When an O vacancy near the interface of amorphous SiO2 on monolayer MoS2 (3.2 Å into the amorphous SiO2 from interface 2, at a site bonded to 2 Si) is calculated with r²SCAN+rVV10 (remark: one site in one model; shallow levels aren't counted), the stable charge across the gap of monolayer MoS2 is 0.00 e.
When a complex of added H and an O dangling bond (two Al nearest neighbors) in the vicinity of the a-Al2O3/single-layer MoS2 interface (1.3 Å into the amorphous Al2O3 from interface 1) is calculated with HISS (remark: one site in one model; shallow levels aren't counted; a lower structure may be missing), the stable charge across the gap of monolayer MoS2 is 0.00 e.